Computed values

Formula	Space group	Functional	Result
BaZnCoF6	C2/c	r2SCAN+U	NN Zn–F separation 2.03 Å; NN Co–F separation 2.04 Å; NN Ba–F separation 2.61 Å
RbLiTiSe3	C2/c	r2SCAN+rVV10	calculated band gap 0.96 eV
PdGaCrO6	P42nm	r2SCAN	dE_g/dP 1.1 meV/GPa; calculated volumetric deformation potential of the energy gap -0.26 eV; calculated volume deformation potential of the minimum direct band gap -0.24 eV; fractional change in magnetic moment per fractional change in volume 1.64; bulk modulus 230 GPa
gamma-barium pentafluoroaluminate	-	r2SCAN + SOC	valence-band spin splitting Δv 0.00 meV; SOC-induced conduction-band spin splitting 0.00 meV